Calculated properties

[PBEsol] CoSi2 (space group Fm-3m), randomly placed Ag atoms on Co sites, 5.8 per 100 lattice sites, or 17% of the Co sites: shortest distance from Ag to the nearest Ag = 3.72 Å, shortest distance from Ag to the nearest Co = 3.69 Å, shortest distance from Ag to the nearest Si = 2.43 Å, shortest distance from Co to the nearest Co = 3.63 Å, shortest distance from Co to the nearest Si = 2.19 Å, shortest distance from Si to the nearest Si = 2.45 Å